MACE-MPA-0 (machine-learned potential) predicts that Pt2Co3NiCu6 (space group Cm) has a shear sound speed (polycrystalline) of 2.330 km s⁻¹ and a Debye temperature Θ<sub>D</sub> from the average sound velocity of 336.3 K.

DFT (PBEsol) gives In<sub>2</sub>AlBSb<sub>4</sub> (space group Cm, monoclinic) a shear sound speed (polycrystalline) of 2.188 km s⁻¹ and a Debye temperature Θ<sub>D</sub> from the average sound velocity of 237.6 K.

SevenNet-0 (machine-learned potential) gives MgBeHg<sub>8</sub>S<sub>4</sub>Se<sub>6</sub> (space group C2, monoclinic) a shear sound speed (polycrystalline) of 1.344 km s⁻¹ and a Debye temperature Θ<sub>D</sub> from the average sound velocity of 149.8 K.

DFT (PBEsol) gives Rh<sub>8</sub>Co (space group I4/mmm, tetragonal) (remark: not the ground state) a shear sound speed (polycrystalline) of 3.652 km s⁻¹ and a Debye temperature Θ<sub>D</sub> from the average sound velocity of 511.1 K.

DFT (PBEsol) predicts that Fe8Zn (space group I4/mmm) has a shear sound speed (polycrystalline) of 3.066 km s⁻¹ and a Debye temperature Θ<sub>D</sub> from the average sound velocity of 456.3 K.

DFT (r2SCAN) gives Cs4Mg2Cd2Sb3As (space group Fmm2) a shear sound speed (polycrystalline) of 1.573 km s⁻¹ and a Debye temperature Θ<sub>D</sub> from the average sound velocity of 158.0 K.

DFT (PBEsol) gives V<sub>6</sub>CrOs<sub>5</sub> (space group Immm, orthorhombic) a shear sound speed (polycrystalline) of 3.167 km s⁻¹ and a Debye temperature Θ<sub>D</sub> from the average sound velocity of 446.9 K.

DFT (r2SCAN) predicts that FeNi<sub>4</sub>Al<sub>3</sub> (space group Cmmm, orthorhombic) (remark: not the ground state; doubtful) has a shear sound speed (polycrystalline) of 3.295 km s⁻¹ and a Debye temperature Θ<sub>D</sub> from the average sound velocity of 484.5 K.